compound, system, functional, remark, "q_N (IAO, ground state) [e]"
Si3N4/Si(001) stack, N atom (bonded to 3 Si at 1.77 to 1.81 Å; 1.5 Å from the defect's centre; 1.9 Å into the Si from the interface) at a Si vacancy (charge 0; 2.5 Å into the Si from the interface) in a stack, HSE06, one small model of the interface; atoms move off their sites, -1.01